Calculated properties

crystal & space group & case & theory & remark & result \\
\hline
single Ir adatom on free-standing pristine monolayer 1H-WSe$_{2}$ under 6% biaxial tensile strain & - & initial adsorption site, periodic layer of 81 atoms per supercell & HSE06+rVV10 on r2SCAN+rVV10 geometries & - & highest filled level relative to the vacuum (on the atom's side) -5.54 eV; lowest empty level relative to the vacuum (on the atom's side) -4.72 eV \\
gas-phase dissociative ionization e⁻ + GaMe2(OCH2CF3) → GaMe2 + OCH2CF3⁺ (rearranged) + 2 e⁻ & - & - & B2GP-PLYP-D3(BJ)//ωB97X-D3(BJ) & not checked against measurements & thermochemical threshold energy at 0 K 12.18 eV \\
the reaction HBr* → Br* + H* on Mo(110) precovered with 6.2 Br per nm² & - & 1.12 nm² cell & RPBE//rev-vdW-DF2 & the saddle is mainly another motion than the bond's breaking; the clean surface's value is doubtful & energy of the transition state less that on the clean surface, both relative to the gas 0.24 eV \\
amorphous TiO2 with 4.1 OH per nm² & - & reaction O-[C4H12NSi]* + MoCl5 → O-MoCl4* + [C4H12NSi]Cl* at a full inhibitor layer of bis(dimethylamino)dimethylsilane (bound by SiMe2(NMe2)2 + H* → SiC4H12N* + C2H7N; 2.0 per nm²), less one molecule per cell,, 1.46 nm² cell & optB88-vdW//r2SCAN+rVV10 & not checked against measurements; one patch of a glass that a learned potential made & reaction energy (from the separated reactants to the adsorbed products) -0.95 eV \\
TiSi2 & Cmcm & randomly placed Si vacancies, 3.0 per 100 lattice sites, or 5% of the Si sites & PBEsol & - & density of states at the Fermi level 0.33 states/(eV atom) \\
a-In–Ga–Zn–O with cation ratio In:Ga:Zn = 5:1:3 & - & In atom (bonded to 6 O; 3.73 Å from the defect) at an O vacancy holding one H (charge +1; as H on metal; the missing O was bonded to 2 In, 1 Ga and 1 Zn; nearest metals In at 2.0 Å, In at 2.2 Å, Zn at 2.5 Å, Ga at 2.8 Å and Zn at 3.6 Å) & r2SCAN & not checked against measurements; a learned potential made the glass; the structure isn't a minimum in HSE06; without the cell's charged background, about 0.2 eV higher per unit of positive charge; with the core hole its sign may differ & initial-state In 1s binding-energy shift (relative to its element's mean in the defect-free film) -0.23 eV; initial-state In 1s binding-energy shift (relative to the same atom without the defect) 0.18 eV \\
Si$_{3}$N$_{4}$ with an overlayer of SiO$_{2}$ (model 2) & - & O atom (bonded to 2 Si at 1.62 to 1.64 Å with an angle of 146°; 5.1 Å into the amorphous SiO2 from the interface) in a stack & HSE06 & one small model of the interface & intrinsic-atomic-orbital (IAO) charge of O (ground state) -0.91 e \\
cleavage of the IrHCl2–H bond in gas-phase IrH2Cl2 & - & - & B2GP-PLYP-D3(BJ)//ωB97X-D3(BJ) & not checked against measurements & bond dissociation energy at 0 K 2.72 eV \\
Pd2Tl & Pnma & r2SCAN structure, axes b < a < c & r2SCAN + spin-orbit coupling + Boltzmann transport with a constant relaxation time & the same calculation in r2SCAN missed its lab check on Hall coefficients for a constant mean free path; so anisotropic that a polycrystal's value can lie far from the mean & ordinary weak-field Hall coefficient at 295 K (negative if electron-like) (field along a) -0.035 ×10⁻¹⁰ m³/C; ordinary weak-field Hall coefficient at 295 K (negative if electron-like) (field along b) -0.965 ×10⁻¹⁰ m³/C; ordinary weak-field Hall coefficient at 295 K (negative if electron-like) (field along c) 3.96 ×10⁻¹⁰ m³/C; ordinary weak-field Hall coefficient at 295 K (negative if electron-like) (averaged over directions) 0.986 ×10⁻¹⁰ m³/C \\
gaseous FeF2(CO)3 & - & name: tricarbonyldifluoroiron & ωB97M-V without VV10//ωB97X-D3(BJ) & not checked against measurements & mean static electronic polarizability 9.94 Å³ \\
pristine CaO(100) surface & - & reaction Ca(Me2amd)* + H(Me2amd)(g) → Ca(Me2amd)2* + H* (on O) (Me2amd = N,N'-dimethylacetamidinate) at a top Ca atom (originally bonded to 5 O), surface area of 1.37 nm² per cell & RPBE//r2SCAN+rVV10 & not checked against measurements; a state may be metastable & reaction energy of the ligand's uptake 0.22 eV \\
a free-standing (101) film of 7 cation layers cut from non-polar orthorhombic (Pbcn) ZrO2 & - & indexed on a 5.0 × 5.6 × 5.2 Å cell, bare & one-shot HSE06 on r2SCAN+rVV10 orbitals and geometries & this method missed its lab check; the Pbcn crystal isn't quite a minimum; the k-mesh can miss a band edge & ionisation energy (from the bulk band edge, face with the higher vacuum level) 7.53 eV; ionisation energy (from the bulk band edge, face with the lower vacuum level) 6.93 eV \\